First-principles data

DFT-PBEsol run on cubic ZrBaO3, nitrogen incorporated on the oxygen sublattice, dopant: N, 16.7% finished: cell length a = 4.219 angstrom, mean dopant-site bond length (CN = 2) = 2.174 angstrom, volume change per atom = 2.006 %
DFT-PBE run on IrTiO4 in Cmmm, No. 65, nitrogen incorporated on the oxygen sublattice (next to 1 Ir and 2 Ti), 1 out of 16 finished: cell length a = 6.481 angstrom, lattice constant b = 6.527 angstrom, unit-cell parameter c = 3.080 angstrom, mean dopant-site bond length (CN = 3) = 1.952 angstrom, volume change per atom = 0.400 %
DFT-r2SCAN run on rock-salt PbSe, bismuth incorporated on the lead sublattice, 1 out of 16 finished: cell length a = 6.173 angstrom, mean dopant-site bond length (CN = 6) = 3.020 angstrom, volume change per atom = -0.255 %
PBE+D3(BJ) run on α-SnO, hydrogen incorporated on the oxygen sublattice, 12.5% H doping, -0.75% biaxial strain in the (001) plane finished: cell length a = 3.808 angstrom, unit-cell parameter c = 4.723 angstrom, mean dopant-site bond length (CN = 4) = 2.278 angstrom, volume change per atom = -1.259 %
DFT-r2SCAN run on InAlPAs in Pmm2, Si substituting for Al, 1 in 8 finished: cell length a = 4.090 angstrom, lattice constant b = 4.081 angstrom, unit-cell parameter c = 5.786 angstrom, mean dopant-site bond length (CN = 4) = 2.381 angstrom, volume change per atom = -0.025 %
DFT-PBEsol run on SnFe3 in P63/mmc, No. 194 finished: cell length a = 5.350 angstrom, unit-cell parameter c = 4.255 angstrom [observed: a = 5.46 Å (Ni3Sn type, high-temperature phase)]
DFT (LDA) run on Sb2SeTe2, phosphorus incorporated on the selenium sublattice (6-fold site) in a sheet, 1 out of 4 finished: cell length a = 4.099 angstrom, lattice constant b = 7.107 angstrom, thickness t measured between outermost atomic centres = 7.195 angstrom, mean dopant-site bond length (CN = 6) = 2.882 angstrom, relative change in area per atom = -1.294 %
DFT-PBE run on AlBi2ScO6 in R3, No. 146 finished: cell length a = 5.595 angstrom, unit-cell parameter c = 14.03 angstrom
DFT-PBE run on LaYAl2O6 in R32 finished: cell length a = 5.362 angstrom, unit-cell parameter c = 13.00 angstrom
DFT-PBEsol run on ordered Ga0.125Al0.875N in Pm, No. 6, carbon incorporated on the nitrogen sublattice (site 2 of 8), dopant: C, 12.5% finished: cell length a = 7.511 angstrom, lattice constant b = 3.095 angstrom, unit-cell parameter c = 7.463 angstrom, mean dopant-site bond length (CN = 4) = 1.991 angstrom, volume change per atom = 2.209 %
PBE+D3(BJ) run on Ga6In2Se5S3 in P3m1, No. 156 finished: cell length a = 3.767 angstrom, unit-cell parameter c = 31.88 angstrom
DFT-PBEsol run on NiPdCo in P3m1, No. 156, manganese incorporated on the nickel sublattice, dopant: Mn, 25% finished: cell length a = 2.599 angstrom, unit-cell parameter c = 6.246 angstrom, mean dopant-site bond length (CN = 12) = 2.580 angstrom, volume change per atom = 1.424 %
DFT-PBE run on TiO2 in C2221, No. 20 finished: cell length a = 5.938 angstrom, lattice constant b = 10.29 angstrom, unit-cell parameter c = 9.683 angstrom
rev-vdW-DF2 run on ordered MoS0.5Te1.5 in P3m1, No. 156, arsenic incorporated on the tellurium sublattice (site 2 of 3), 1 out of 12 finished: cell length a = 3.423 angstrom, unit-cell parameter c = 13.48 angstrom, mean dopant-site bond length (CN = 3) = 2.541 angstrom, volume change per atom = -1.851 %
DFT-PBE run on diamond-cubic Ge, gallium at a substitutional site, 1 out of 32 finished: cell length a = 5.768 angstrom, mean dopant-site bond length (CN = 4) = 2.480 angstrom, volume change per atom = 0.041 %
DFT-r2SCAN run on AlSc2 in P63/mmc, No. 194 finished: cell length a = 4.890 angstrom, unit-cell parameter c = 6.174 angstrom, theoretical density = 3.037 g/cc, average nearest-neighbor distance = 2.911 angstrom, minimum atomic pair distance r_min = 2.823 angstrom [observed: a = 4.888, c = 6.166 Å (Ni2In type, powder, X-ray diffraction)]
DFT-PBE run on Ga2In3P3As2 in Cm, No. 8 finished: cell length a = 13.76 angstrom, lattice constant b = 4.146 angstrom, unit-cell parameter c = 10.18 angstrom
DFT-PBE run on ordered Ga0.75Al0.25Sb in Pm, No. 6, germanium incorporated on the aluminum sublattice (site 1 of 2), 1 out of 4 finished: cell length a = 10.48 angstrom, lattice constant b = 4.401 angstrom, unit-cell parameter c = 10.47 angstrom, mean dopant-site bond length (CN = 4) = 2.750 angstrom, volume change per atom = 0.618 %
DFT-PBEsol run on β-Si3N4, aluminum incorporated on the silicon sublattice, dopant: Al, 5.56% finished: cell length a = 7.658 angstrom, unit-cell parameter c = 2.919 angstrom, mean dopant-site bond length (CN = 4) = 1.836 angstrom, volume change per atom = 1.066 %
DFT-r2SCAN run on ordered Ta0.2Nb0.8N in P-6m2, No. 187, molybdenum incorporated on the tantalum sublattice, 1 out of 4 finished: cell length a = 2.946 angstrom, unit-cell parameter c = 14.37 angstrom, mean dopant-site bond length (CN = 6) = 2.210 angstrom, volume change per atom = -0.359 %
DFT-PBEsol run on B6N3AsP2 in Cm finished: cell length a = 15.19 angstrom, lattice constant b = 2.894 angstrom, unit-cell parameter c = 4.823 angstrom
DFT-PBEsol run on fcc Sr finished: cell length a = 5.938 angstrom [observed: a = 6.08 Å (fcc, 298 K)]
DFT-PBE run on Ga6As5Bi in Cm, No. 8, silicon incorporated on the gallium sublattice (site 2 of 6), 1 out of 18 finished: cell length a = 13.76 angstrom, lattice constant b = 4.175 angstrom, unit-cell parameter c = 11.77 angstrom, mean dopant-site bond length (CN = 4) = 2.441 angstrom, volume change per atom = 0.165 %
DFT-PBEsol run on Al2Ga2Sr in C2/m, No. 12 finished: cell length a = 11.85 angstrom, lattice constant b = 4.415 angstrom, unit-cell parameter c = 8.844 angstrom, theoretical density = 4.365 g/cc, average nearest-neighbor distance = 2.744 angstrom, lattice parameter β (conventional cell) = 112.4 degrees
DFT-PBE run on CGeSi6 in P3m1, No. 156 finished: cell length a = 3.689 angstrom, unit-cell parameter c = 12.33 angstrom
DFT-r2SCAN run on CaCdBiF in P4/nmm, Te substituting for Bi, 1 in 8 finished: cell length a = 4.347 angstrom, unit-cell parameter c = 9.718 angstrom, mean dopant-site bond length (CN = 4) = 3.301 angstrom, volume change per atom = 0.825 %
DFT-r2SCAN run on AgAu3Pd2 in C2/m, No. 12 finished: cell length a = 4.972 angstrom, lattice constant b = 8.637 angstrom, unit-cell parameter c = 4.917 angstrom, theoretical density = 15.20 g/cc, average nearest-neighbor distance = 2.846 angstrom, lattice parameter β (conventional cell) = 109.4 degrees
DFT-PBE run on VRuO4 in Cmmm finished: cell length a = 6.579 angstrom, lattice constant b = 6.673 angstrom, unit-cell parameter c = 2.799 angstrom, theoretical density = 5.837 g/cc, average nearest-neighbor distance = 1.923 angstrom, minimum atomic pair distance r_min = 1.909 angstrom
DFT-PBE run on ordered Sn0.2Si0.8C in R3m, No. 160, aluminum incorporated on the silicon sublattice (site 4 of 4), 1 out of 16 finished: cell length a = 3.192 angstrom, unit-cell parameter c = 39.60 angstrom, mean dopant-site bond length (CN = 4) = 2.003 angstrom, volume change per atom = 0.368 %
DFT-PBEsol run on Zn2Na2S3 in P21/c, No. 14, lead incorporated on the sodium sublattice, 1 out of 8 finished: cell length a = 6.914 angstrom, lattice constant b = 7.084 angstrom, unit-cell parameter c = 6.776 angstrom, mean dopant-site bond length (CN = 3) = 2.941 angstrom, volume change per atom = 0.630 %
DFT-PBE run on FeLi2Te2 in P-4m2, No. 115, tungsten incorporated on the iron sublattice, dopant: W, 25% (remark: not the ground state) finished: cell length a = 4.415 angstrom, unit-cell parameter c = 6.629 angstrom, mean dopant-site bond length (CN = 4) = 2.712 angstrom, volume change per atom = 0.177 %
DFT (LDA) run on Ga3Al2P5 in Cm finished: cell length a = 12.70 angstrom, lattice constant b = 3.830 angstrom, unit-cell parameter c = 9.379 angstrom, theoretical density = 3.496 g/cc, average nearest-neighbor distance = 2.341 angstrom, lattice parameter β (conventional cell) = 119.5 degrees